Simulation summary

Calculations on substitutional Zr on the Sc site (site 2 of 3) in Sc5Si6 (P2/m) (1 out of 20) with HSE yield a density of states within about 0.4 eV of the Fermi level of 0.326 states/eV per atom.